With DFT (PBE), we obtain for monoclinic NiNa$_2$O$_3$ (C2/m) a volume of 10 Å^3/atom.